First-principles data

Cu(100) [Fm-3m] on a LiF(100) [Fm-3m] substrate by r2SCAN+rVV10 => minimum atom–atom distance between film and substrate 2.66 Å, interface dipole potential step ΔV 0.986 eV
Cmc21 Si2N2O(110) on Fd-3m C(110), fit 2 by r2SCAN+rVV10 => minimum atom–atom distance between film and substrate 1.39 Å